Computed values

* CaTlInPbBr6 [R3]: TPSS alloy formation enthalpy from the R3 parent compounds CaIn2PbBr6 and CaTl2PbBr6 -0.149 meV atom⁻¹